When an F atom (bonded to Mo; F-Mo 1.85 Å; one of 3 alike) of intact adsorbed MoF6 on HfO2(001) (monoclinic, hydroxylated, bridging OH at 7.6 nm⁻²) (areal coverage of 0.95 per square nanometer) is calculated with PBEsol ΔSCF on r2SCAN+rVV10 geometries (remark: its lab check passed, but had no case like this; at best metastable, as a reacted form is lower; less sure, as electrons probably drifted into a level that the hole pulls down), the core-level F 1s binding energy (from the vacuum level of the adsorbate-free surface, calibrated to one measured line) is 689.55 eV.